Compound, Symmetry, Case, Method, Remark, Result
zinc-blende indium monophosphide, -, "pair made of silicon substituting for indium and a vacancy on the indium sublattice, charge -2, Cs symmetry, local vibrational mode: the 2nd highest of 6 found about its light atoms", r2SCAN, further local modes may be missing, "harmonic wavenumber 393 cm-1; harmonic wavenumber (64-site cell, one k-point) 396 cm-1; harmonic wavenumber (³⁰Si in place of ²⁸Si at the defect's Si) 385 cm-1"
β-Si3N4(0001) with 6.0 NH2 and 6.0 NH per nm², -, "band of the antisymmetric N-H stretch of weakly hydrogen-bonded NH2 bonded to Si (the higher in wavenumber of 2 such; one mode per cell) at the reacting site after the step Mo(CO)6 → Mo(CO)5* + CO, 1.5 nm² cell", PBEsol, such values missed their lab check in r2SCAN+rVV10; the product may have lower forms, harmonic wavenumber 3531 cm-1
gaseous AsFBr2⁻, -, "doublet, anion of: dibromofluoroarsine", ωB97X-D3(BJ), -, harmonic wavenumber (mode 1 of 6 in ascending order) 33 cm-1; harmonic wavenumber (mode 2 of 6 in ascending order) 80 cm-1; harmonic wavenumber (mode 3 of 6 in ascending order) 155 cm-1; harmonic wavenumber (mode 4 of 6 in ascending order) 156 cm-1; harmonic wavenumber (mode 5 of 6 in ascending order) 239 cm-1; harmonic wavenumber (mode 6 of 6 in ascending order) 660 cm-1
monoclinic hafnium dioxide, -, "carbon interstitial, charge +1, C1 symmetry, local vibrational mode: the highest of 2", RPBE at r2SCAN's lattice, "its lab check passed, but had no case like this", harmonic wavenumber 995 cm-1
hafnium zirconate (HfZrO₄), Pc, "pair made of aluminum substituting for hafnium and a hydrogen interstitial, polar orthorhombic phase, Hf and Zr in alternate (001) planes, charge 0, C1 symmetry, local vibrational mode: the highest of 2, mainly a stretch of O-H", RPBE at r2SCAN's lattice, -, harmonic wavenumber 3344 cm-1
clean 2×1-reconstructed Si(001) surface, -, "band of the antisymmetric Si-H stretch of SiH2 bonded to two Si (one mode per cell) at the reacting site after the step SiH2(g) → SiH2* (at the two atoms of one dimer (bare Si and bare Si)), 2.4 nm² surface cell", r2SCAN+rVV10, the product may have lower forms, harmonic wavenumber 2226 cm-1; anharmonic wavenumber (Morse estimate) 2147 cm-1; harmonic wavenumber with D in place of H 1611 cm-1
α-aluminium oxide, -, "pair made of carbon substituting for aluminum and a native oxygen interstitial, charge +2, C1 symmetry, local vibrational mode: the 3rd highest of 5, shared by the defect's O and C", r2SCAN, "its lab check passed, but had no case like this", harmonic wavenumber 1025 cm-1; harmonic wavenumber (¹³C in place of ¹²C at the defect's C) 1004 cm-1; harmonic wavenumber (¹⁸O in place of ¹⁶O at the defect's O) 1017 cm-1
"a-Si₂N₂O surface (1.7 NH₂ nm⁻², 3.4 OH nm⁻², 3.4 NH nm⁻²)", -, "band of the N-H stretch of hydrogen-bonded NH bonded to two Si (the lower in wavenumber of 2 such; one mode per cell), 1.2 nm² surface cell", PBEsol, "such values missed their lab check in r2SCAN+rVV10; one small patch, and a learned potential made the glass", harmonic wavenumber 3246 cm-1